Computed values

compound & space group & case & method & remark & result \\
\hline
magnesium zirconium trioxide & Pnma & - & HSE06+BSE & - & binding energy of the lowest direct exciton 0.614 eV; energy of the lowest bright exciton 5.090 eV; refractive index at 589 nm with excitons 2.075 \\
PdNiGe & P4/nmm & Pt-on-Ni substitution, 1 in 8 & rev-vdW-DF2 & doubtful: it includes the strain energy of another functional's geometry & substitution energy 0.1 eV \\
Sr3BiO6 & R-3 & neutral Sr-on-Bi antisite (site 2 of 2), 40-atom cell, from the pure elements & r²SCAN & - & defect formation energy 3.1 eV \\
Ga2Al4N3P3 & Cm & neutral Ga vacancy (3-fold site), 24-atom cell, from the pure elements & r²SCAN & - & defect formation energy 4.7 eV \\
Y$_3$AsSb$_2$ & Fmmm & - & r²SCAN & - & volume 28 Å³ per atom \\
Hg$_4$AgPd$_4$ & I4/mmm & - & MACE-MPA-0 (machine-learned potential) & - & bulk modulus 90 GPa \\
LaIr$_2$GeSi (100) surface & I4mm & 12.4 Å film & r²SCAN & - & mean distance to the nearest neighbour 2.507 Å; distance between the film's outermost nuclei 11.06 Å; shortest distance between two atoms 2.270 Å \\
BaSr2FeO5 & - & (010) film, about 12 Å thick (on the ordered crystal's own axes), with Se for the outermost O & vdW-DF-cx & doubtful & density of states within about 0.2 eV of the Fermi level 0.344 states/eV per atom; spin polarisation near the Fermi level -56.04 % \\
hafnium pentatelluride & Cmcm & W-on-Hf substitution, 1 in 6 & PBEsol & doubtful: the moment doesn't fit the electron count, so bands are partly filled on this k-mesh & calculated gap between filled and empty levels 0.000 eV \\
TaPd6Al & P4/mmm & In substituting for Pd (next to 4 Al and 8 Pd), 1 in 24 & PET-OMat-S (machine-learned potential) & - & substitution energy 0.8 eV \\
TiMo$_3$Ga$_2$C$_2$ & P3m1 & - & PET-MAD-S 1.6 (machine-learned potential) & - & lowest optical phonon at the zone centre (negative if imaginary) 75.78 cm⁻¹ \\
Hf$_3$VS$_2$Se$_6$ & Cm & neutral vacancy on the Hf sublattice (next to 1 S and 5 Se), 36-atom cell & r²SCAN+D3(BJ) & - & mean outward shift of the defect site's first shell of neighbours 0.020 Å; largest shift of a host atom 0.189 Å \\
Cs$_2$PbCl$_2$At$_2$ & I4/mmm & neutral Cl on the At site, 35-atom cell, from the pure elements & rMS-RPBEl & doubtful: it includes the strain energy of another functional's geometry & defect formation energy -0.6 eV \\
Y3ScO6 & Cmc21 & - & r²SCAN+rVV10 & - & calculated widest gap near the Fermi level 4.271 eV; calculated gap between filled and empty levels 4.271 eV \\
HfPt$_6$Ag & P4/mmm & neutral vacancy on the Hf sublattice, 32-atom cell & LDA & - & density of states within about 0.4 eV of the Fermi level 0.875 states/eV per atom \\
ordered Cs$_{0.2}$Rb$_{0.8}$Br & Immm & Ba-on-Rb substitution (site 2 of 2), 1 in 12 & PET-OMat-S (machine-learned potential) & - & substitution energy 0.0 eV \\